Calculated properties

Zr8NbPb3C6 (space group P63/mcm) by DFT-r2SCAN → shear elastic modulus 96 GPa, elastic modulus (E) 237 GPa